{"formula": "clean Si(001)-2x1", "case": "reaction H2O(g) → OH* + H* (dissociative adsorption) at neighbouring atoms of two dimers in one row (bare Si and bare Si), 2.36 nm² surface cell", "xc": "r²SCAN+rVV10", "change in activation energy on including ZPE, with the adsorbed state as the initial state [eV]": -0.15, "zero-point vibrational contribution to the energy of the activated complex, relative to the separated reactants [eV]": -0.04, "ZPE(adsorbed state before reaction) − ZPE(separated reactants) [eV]": 0.11}